{"compound": "otherwise clean GaP(110)", "system": "reaction PH3(g) + CH3* → PH2* + CH4(g) (exchange with a surface group; the molecule's H atom bonds to the surface group's C atom, and the rest of the molecule stays on the surface) at a surface Ga atom, next to one H-capped P atom, supercell area 1.25 nm²", "method": "r2SCAN+rVV10", "H-C distance at the transition state (a bond that the reaction forms) [Å]": 1.40, "P-H distance at the transition state (a bond that the reaction breaks) [Å]": 1.78, "Ga-C distance at the transition state (a bond that the reaction breaks) [Å]": 2.17, "lower bound on the transition state's imaginary frequency [cm-1]": 1189}
{"compound": "hydroxylated β-Ga2O3(010), with 5.8 terminal OH and 5.8 bridging OH per nm²", "system": "reaction O-H* + Ga(tBu)3 → O-Ga(tBu)2* + isobutane (first ligand exchange), 1.37 nm² cell", "method": "r2SCAN+rVV10", "H-C distance at the transition state (a bond that the reaction forms) [Å]": 1.45, "Ga-O distance at the transition state (a bond that the reaction forms) [Å]": 2.11, "O-H distance at the transition state (a bond that the reaction breaks) [Å]": 1.21, "Ga-C distance at the transition state (a bond that the reaction breaks) [Å]": 2.40, "lower bound on the transition state's imaginary frequency [cm-1]": 1243}